Calculated properties

BaPbAlTaO6 [F-43m, cubic] by revPBE → computed band gap 3.4 eV